Simulation summary

ZrNiAu (space group I4mm) | r²SCAN | closest Zr–Ni contact distance 2.74 Å | closest Zr–Au contact distance 2.76 Å
SnTe₅ (space group P2/m) | r²SCAN+rVV10 | smallest tellurium–tellurium separation d_min 2.80 Å | closest Sn–Te contact distance 3.05 Å
KSn₃Cl₇ (space group C2/m) | r²SCAN+rVV10 | closest Sn–Cl contact distance 2.79 Å | closest K–Cl contact distance 3.09 Å
K2TlAl3F12 (space group R-3m) | r²SCAN | closest Al–F contact distance 1.75 Å | closest K–F contact distance 2.62 Å | closest Tl–F contact distance 2.70 Å
Ba4Pt3Ge (space group Pmm2) | r²SCAN | closest Pt–Ge contact distance 2.52 Å | smallest platinum–platinum separation d_min 2.84 Å | closest Ba–Pt contact distance 3.16 Å
BaMgAlSi2 (space group I-4m2) | r²SCAN | smallest silicon–silicon separation d_min 2.67 Å | closest Al–Si contact distance 2.69 Å | closest Mg–Si contact distance 2.69 Å | closest Ba–Si contact distance 3.42 Å
LaNi2Rh (space group R-3m) | r²SCAN | closest Ni–Rh contact distance 2.46 Å | closest La–Ni contact distance 2.66 Å
V₃RhN (space group Pm-3m) | r²SCAN | closest V–N contact distance 1.95 Å | closest V–Rh contact distance 2.76 Å
Mg₆ZnIn₂ (space group P-62m) | r²SCAN | closest Mg–Zn contact distance 2.75 Å | closest Mg–In contact distance 3.00 Å
Ca₂Ni₃Ge (space group R-3m) | r²SCAN | closest Ni–Ge contact distance 2.51 Å | closest Ca–Ni contact distance 2.92 Å
Ba₂CaB₁₈ (space group P4/mmm) | r²SCAN | smallest boron–boron separation d_min 1.67 Å | closest Ca–B contact distance 3.07 Å | closest Ba–B contact distance 3.11 Å
SrCaZn₂Sn₂ (space group P-3m1) | r²SCAN | closest Zn–Sn contact distance 2.65 Å | closest Ca–Zn contact distance 3.30 Å | closest Sr–Sn contact distance 3.50 Å